Simulation summary

Q: What does r2SCAN give for Ir3 Mg1 Nb2 Sb3 (No. 9)?
A: The shortest Nb–Ir distance is 2.59 angstrom, the shortest Ir–Sb distance is 2.64 angstrom and the shortest Mg–Ir distance is 2.77 angstrom.

Task: estimate the r2SCAN+rVV10 result for Tl3Sr2USe6 (C2/m).
Answer: shortest U–Se distance 2.76 angstrom, shortest Sr–Se distance 3.08 angstrom and shortest Tl–Se distance 3.22 angstrom

Q: What does r2SCAN give for K2 O7 P2 Pb1 (No. 2)?
A: The shortest P–O distance is 1.51 angstrom, the shortest Pb–O distance is 2.37 angstrom and the shortest K–O distance is 2.67 angstrom.

Q: What does r2SCAN give for Li1 Na1 S4 Y2 (No. 74)?
A: The shortest Y–S distance is 2.73 angstrom, the shortest Li–S distance is 2.82 angstrom and the shortest Na–S distance is 2.84 angstrom.